- lutetium actinium oxide LuAcO$_{3}$ (space group Imma): DFT-LDA ΔE$_{f}$ -3.8 eV/atom
- lutetium tin telluride Lu$_{2}$SnTe$_{4}$ (space group C2/c): r2SCAN+rVV10 ΔE$_{f}$ -1.2 eV/atom
- sodium iron selenide Na$_{2}$FeSe$_{2}$ (space group Ibam): r2SCAN+rVV10 ΔE$_{f}$ -1.0 eV/atom
- lithium copper selenide Li$_{4}$Cu$_{2}$Se$_{3}$ (space group C2/m): r2SCANh ΔE$_{f}$ -1.0 eV/atom
- titanium chromium hydride TiCr$_{2}$H$_{4}$ (space group I4/mmm): r2SCAN meta-GGA ΔE$_{f}$ -0.2 eV/atom
- intermetallic YbGa$_{4}$ (space group C2/m): r2SCAN meta-GGA ΔE$_{f}$ -0.4 eV/atom
- FeRhIr (space group P4/mmm): r2SCAN meta-GGA ΔE$_{f}$ -0.1 eV/atom
- intermetallic Ba$_{2}$Cd$_{3}$Al (space group P6$_{3}$/mmc): r2SCAN+rVV10 ΔE$_{f}$ -0.3 eV/atom
- rhodium platinum silicide RhPtSi (space group Pnma): r2SCAN meta-GGA ΔE$_{f}$ -0.7 eV/atom
- YBi (yttrium monobismuthide) (space group Pm$\bar{3}$m): r2SCAN meta-GGA ΔE$_{f}$ -0.7 eV/atom; vs expt.: YBi (NaCl type, Fm-3m): formation enthalpy -44 kcal/mol
- LiIrAl2 (space group Fm-3m): DFT (PBE) ΔE$_{f}$ -0.7 eV/atom
- cesium plutonium oxide Cs$_{4}$Pu$_{3}$O$_{12}$ (space group C2/m): r2SCAN meta-GGA ΔE$_{f}$ -2.4 eV/atom
- BiVO$_{4}$ (bismuth orthovanadate) (space group P3$_{1}$21): DFT (PBE) ΔE$_{f}$ -2.0 eV/atom
- intermetallic Re$_{11}$Pd$_{2}$Al$_{7}$ (space group P4/mmm): DFT (PBE) ΔE$_{f}$ -0.3 eV/atom
- BaReO$_{3}$Cl$_{3}$ (space group Pmn2$_{1}$): r2SCAN+rVV10 ΔE$_{f}$ -2.0 eV/atom
- magnesium hafnium fluoride MgHfF$_{6}$ (space group P4$_{2}$/m): r2SCAN meta-GGA ΔE$_{f}$ -4.0 eV/atom